First-principles data

## the gas-phase dissociative ionization e⁻ + SeCl4 → SeCl3⁺ + Cl + 2 e⁻
CCSD(T)//ωB97X-D3(BJ) results
remark: not checked against measurements
reaction threshold energy from thermochemistry at 0 K: 9.87 eV

## appearance of O⁺ from gaseous NbO(NH₂)₂ under electron impact (co-products: Nb(NH₂)₂ + 2 e⁻)
r2SCAN-D4//ωB97X-D3(BJ) results
remark: not checked against measurements
reaction threshold energy from thermochemistry at 0 K: 21.59 eV

## dissociative electron capture by gaseous ZrCl₂(NH₂)₂ to give ZrCl(NH₂)₂⁻ and atomic chlorine
B2GP-PLYP-D3(BJ)//ωB97X-D3(BJ) results
remark: not checked against measurements
reaction threshold energy from thermochemistry at 0 K: 4.60 eV

## electron-attachment-induced cleavage of vapor-phase CHF₂Cl into neutral CF₂Cl and the atomic hydrogen anion
CCSD(T)//ωB97X-D3(BJ) results
remark: not checked against measurements
reaction threshold energy from thermochemistry at 0 K: 3.61 eV